Computed values

FeCo2Ga (space group Fm-3m), Au substituting for Co, 1 in 16 by GGA-PBEsol → substitution energy 1.40 eV
Mg$_3$Cd$_3$S$_2$Se$_4$ (space group P3m1), Hg-on-Cd substitution (next to 3 S and 1 Se), 1/12 substitution by HSE (remark: doubtful: it includes the strain energy of another functional's geometry) → substitution energy 1.05 eV